DFT results

Ag₅Zr in P6̄2m, no. 189 was studied in HSE06, where its calculated Eg equals 0.00 eV.
Within r2SCAN, Zn₄Be₄S₅Se₃ in R3m, no. 160 is found to have a calculated Eg of 2.72 eV.
Within PBEsol, InAuSb₂ in P4/mmm, no. 123 is found to have a calculated Eg of 0.00 eV.
Al₃CuNi₂ in P2/m, no. 10 was studied in optB86b-vdW, where its calculated Eg equals 0.00 eV.
Within r2SCAN+D3(BJ), TeO2 in P42/mbc is found to have a calculated Eg of 3.93 eV. As measured, TeO2 (α, P41212) has an optical gap of 3.75 eV.
Within HSE06, NiReNb₁₀ in I4/mmm, no. 139 is found to have a calculated Eg of 0.00 eV.
Within PBEsol, CaSrO₂ in P4/mmm, no. 123 is found to have a calculated Eg of 3.24 eV.
Within r2SCAN-L, Ag₂Cu₂MgSr in P3̄m1, no. 164 (with the lattice vectors of SrMgCu₂Zn₂) is found to have a calculated Eg of 0.00 eV.